Within PBEsol with a finer k-mesh on r2SCAN+rVV10 geometries, a short-circuited Co(0001)/wurtzite Al0.75Y0.25N(0001)/Co(0001) capacitor (8 cation planes thick, ordered alloy with zigzag chains of the rarer cation, hcp Co strained to fit the film, abrupt single-domain model) (remark: the same calculation in r2SCAN+rVV10 missed its lab check; includes any change in the interface's bonding) is found to have a Φn(P away from electrode) − Φn(P toward electrode) of -0.26 eV.

Within r2SCAN+rVV10, the reaction H2 → H* + H* (dissociative adsorption) on clean Al(111) (1.10 nm² cell) (remark: not checked against measurements) is found to have a precursor-state adsorption energy before reaction (negative = bound) of -0.03 eV and an energy change on going from the separated reactants to the product of 0.42 eV.

Within r2SCAN+rVV10, silicon dangling bond with two Si neighbors and one O neighbor, near the interface between Si(001) and SiO2 (1.2 Å into the Si from interface 1, total charge 0, reaction: Si• + NH3 → Si-NH2 + H) (remark: one path at one site in one model; the bonds that change differ from those named; the released atom ends up bonded, not free; only one step of a longer route, starting from an intermediate; the products have a lower arrangement; not checked against measurements) is found to have an energy of the transition state relative to the final state of 0.37 eV.

Within HSE06, the Y_La-Y_La complex in hexagonal La2O3 [P-3m1] (charge +1, spin 1/2, about Cs symmetry, nucleus: La with 7 O at 2.33 to 2.93 Å, 2.93 Å from the atom with the most spin) is found to have a spin density integrated over the atom's Voronoi cell of -0.001 electrons, a p-orbital spin population in the atom's PAW sphere of 0.001 electrons and a Nd↑ − Nd↓ in the atom's PAW sphere of -0.001 electrons.

Within r2SCAN+rVV10, a gain peak (mostly the N-C stretch of C bonded to two C and N) in the infrared difference spectrum (after less before, reacting groups only, field normal to the surface, 20 cm-1 line width) of the step aniline → NHPh* + H* (aniline dissociates at a bond to H) on clean Cu(111) (0.9 nm² cell) (remark: not checked against measurements; the product may have lower forms) is found to have a height-matched single-line IR intensity gained per simulation cell of 1.9 km/mol.

A Hf atom (bonded to 5 O at 2.00 to 2.29 Å and 1 N at 2.12 Å; bonded to the added N; 3.5 Å into the amorphous HfO2 from the electrode's outer plane) at interstitial N (1.6 Å into the amorphous HfO2 from the electrode's outer plane) in a stack of amorphous HfO2 sandwiched between TaN(001) electrodes with 4.8 additional O atoms/nm² was studied in LAK ΔSCF on r2SCAN geometries (remark: atoms' shifts narrowly missed their lab check; one small model of the interface; the stack has a lower, rebuilt form; includes a wider rearrangement of the stack; the oxide's binding energies are probably too high), where its ΔEB(Hf 4f) relative to HfF4 vapor (solid referred to the Fermi level, vapor to the vacuum level) equals -8.20 eV.

Within DD-r2SCAN, Ag on Zr's site in monoclinic ZrO2 [P21/c] (net spin 1 μB at charge +2 and 0 μB at charge +1, in a metastable form at charge +1) (remark: the same atoms are lower as another defect; such values missed their lab check) is found to have a vertical emission energy for radiative electron capture at charge state +2 of 4.04 eV.

Within r2SCAN with a full core hole, an O atom (neighbours Ga at 1.86 Å (which has 5 O), Ga at 1.90 Å (5 O), Zn at 2.00 Å (5 O)) in amorphous Ga-Zn oxide (Ga:Zn = 2:1) (defect-free, quenched sample 1, 1 eV broadening, energy scale calibrated to ZnO's measured peak) (remark: not checked against measurements; a learned potential made the glass) is found to have a X-ray absorption cross-section σ at O K-edge peak 1 of 2 of 1.24 Mb and a maximum cross-section σ_max of O K-edge absorption peak 2 of 2 of 0.89 Mb.

interstitial O near the interface of Al2O3 on Al0.25Ga0.75N(0001) (5.9 Å into the Al0.25Ga0.75N from interface 1, the Ga face, (0001), of Al0.25Ga0.75N against Al2O3, bonded to 1 Al + 3 Ga at charge +2, bonded to 1 Al + 2 Ga at charge -2) was studied in HISS (remark: one site in one model; its depth differs with its charge; the same calculation in HSE06 missed its lab check), where its defect transition level (0/-2) above EV of Al0.25Ga0.75N equals 3.52 eV.

Within PBEsol ΔSCF on r2SCAN+rVV10 geometries, an F atom (bonded to Ta; F-Ta 1.90 Å; one of 4 alike) of intact adsorbed TaF5 on Si(100)-2×1 surface saturated with H–Si–Si–OH dimers, all oriented the same way within a row (coverage 0.85 per nm²) (remark: not checked against measurements; the surface is metastable, as it has a lower form) is found to have a F 1s core-level shift vs. the mean of the 5 F atoms bonded to Ta in gas-phase TaF5 of -3.30 eV.

Within HSE06 on r2SCAN geometries, an In atom (bonded to 4 O and 2 H; to 6 O without the defect; 1.86 Å from the defect) at an O vacancy holding two H (charge 0; as two H on metals; the missing O was bonded to 3 In and 1 Zn; nearest metals Zn at 1.9 Å, In at 2.1 Å, In at 2.2 Å, In at 2.8 Å and In at 3.0 Å) in In-Zn-O in the amorphous phase (In:Zn at. ratio 1:1) (remark: such values missed their lab check, which had only other elements; a learned potential made the glass) is found to have a C_Q(¹¹⁵In) of 237 MHz.

Within r2SCAN molecular dynamics, the recoil ejection of F from the surface of initially adsorbate-free Ru(0001) slab with F added at an areal density of 1.3 nm⁻² (kick along the outward normal to the F atom, which has 3 F-Ru bonds to the surface and is outermost, 0.76 nm² cell at 0 K, one trajectory after a recoil of 4.323 eV) (remark: the fragment may still share charge with the slab where its flight was stopped) is found to have an upward displacement of the F atom at 8.32 fs of 0.53 Å, an upward displacement of the F atom at 18.07 fs of 1.06 Å, an upward displacement of the F atom at 27.94 fs of 1.50 Å, an upward displacement of the F atom at 42.37 fs of 2.04 Å and an upward displacement of the F atom at 58.95 fs of 2.57 Å.